Calculated properties

r2SCAN gives the (0001) surface of ThAl4C4 (P-3m1) a γ_surf of 1.3 J m⁻².
r2SCAN predicts that the (111) surface of ZrFe2SiC (Cmcm) has a γ_surf of 2.4 J m⁻².
r2SCAN gives the (0001) surface of Zr2B (R-3m) a γ_surf of 1.8 J m⁻².
r2SCAN gives the (101) facet of intermetallic V3CrIr4 (P4/mmm, No. 123) a γ_surf of 2.9 J m⁻².
r²SCAN+rVV10 gives the (221) facet of potassium lead telluride KPb3Te4 (Cmmm, No. 65) (same orientation, cut at a different position) a γ_surf of 0.4 J m⁻².
r²SCAN+rVV10 predicts that the (111) facet of Ca1 Ho2 Se2 Te2 (P2/m, No. 10) has a γ_surf of 0.5 J m⁻².
r2SCAN gives the (111) facet of CsCl-type TiZn a γ_surf of 2.3 J m⁻².
r2SCAN predicts that the (111) facet of platinum digermanide (Fm-3m, No. 225) has a γ_surf of 0.7 J m⁻².
r2SCAN predicts that the (111) facet of intermetallic Fe2IrGa (F-43m, No. 216) has a γ_surf of 1.9 J m⁻².
r²SCAN+rVV10 predicts that the (110) facet of intermetallic PdIn2 (Fm-3m, No. 225) has a γ_surf of 1.1 J m⁻².
r2SCAN gives the (40-1) facet of intermetallic HfNb6Mo2 (C2/m, No. 12) a γ_surf of 2.5 J m⁻².
r2SCAN predicts that the (210) facet of intermetallic PrRhAl (Pnma, No. 62) has a γ_surf of 1.2 J m⁻².
PBEsol predicts that the (100) surface of La5InSe4 (I4/m) has a γ_surf of 0.8 J m⁻².
r2SCAN gives the (110) surface of Ba4ZnO (Cmcm) a γ_surf of 0.3 J m⁻².
r²SCAN+rVV10 predicts that the (11-23) surface of CdGeO3 ilmenite (R-3) has a γ_surf of 1.2 J m⁻².
r²SCAN+rVV10 predicts that the (10-17) facet of F48 Mo1 Se7 (R-3, No. 148) has a γ_surf of 0.1 J m⁻².
r2SCAN gives the (11-20) facet of WC-type zirconium monosulfide (P-6m2, No. 187) a γ_surf of 1.8 J m⁻².
r2SCAN predicts that the (201) facet of LaIrSi-type BaPtAs has a γ_surf of 0.6 J m⁻².
r²SCAN+rVV10 predicts that the (001) surface of Ga2BiAs (I-42d) has a γ_surf of 0.8 J m⁻².
r²SCAN+rVV10 gives the (31-2) facet of Bi1 O4 Te1 (Cc, No. 9) (remark: may be polar) a γ_surf of 1.0 J m⁻².
r2SCAN predicts that the (301) surface of YNiO3 (Pnma) has a γ_surf of 1.6 J m⁻².
r2SCAN gives the (110) facet of cobalt gallium germanide Co4Ga3Ge (P4/mmm, No. 123) a γ_surf of 1.4 J m⁻².
r2SCAN gives the (001) surface of Zr2Ni6Cu (C2/m) (no spin) a γ_surf of 2.2 J m⁻².
r²SCAN+rVV10 predicts that the (010) facet of calcium cadmium arsenide Ca2CdAs2 (Cmc2_1, No. 36) has a γ_surf of 1.0 J m⁻².
r2SCAN predicts that the (211) facet of erbium nickel silicide Er3Ni6Si2 (Im-3m, No. 229) (without spin polarization) has a γ_surf of 2.0 J m⁻².
r2SCAN predicts that the (110) facet of lithium tungsten oxide Li4WO5 (I4, No. 79) has a γ_surf of 0.6 J m⁻².
r2SCAN predicts that the (10-13) facet of intermetallic Hf3MnFe8 (P3m1, No. 156) has a γ_surf of 2.4 J m⁻².
r2SCAN gives the (010) facet of tin tantalum niobium oxide SnTaNbO6 (Cc, No. 9) a γ_surf of 0.9 J m⁻².
r2SCAN predicts that the (001) surface of TiNi2Cu (Pmmn) (no spin) has a γ_surf of 2.1 J m⁻².
r2SCAN predicts that the (001) facet of niobium sulfide Nb5S2 (I4/mmm, No. 139) has a γ_surf of 0.1 J m⁻².
r²SCAN+rVV10 predicts that the (11-23) facet of As4 Ga4 Hg1 Se1 (R3m, No. 160) has a γ_surf of 0.8 J m⁻².
r2SCAN gives the (130) facet of intermetallic RbPt4Ga4 (I4/m, No. 87) (remark: perhaps lowered by a distortion) a γ_surf of 0.6 J m⁻².